Computed values

* ordered SnTe0.125S0.375Se0.5, 2D form: PBE (remark: doubtful: it includes the strain energy of another functional's geometry) alloy formation energy referenced to the corresponding Sn2SSe and Sn2TeSe sheets 0.633 meV atom⁻¹
* ordered SnTe0.375S0.125Se0.5, 2D form: PBE (remark: doubtful: it includes the strain energy of another functional's geometry) alloy formation energy referenced to the corresponding Sn2SSe and Sn2TeSe sheets 0.919 meV atom⁻¹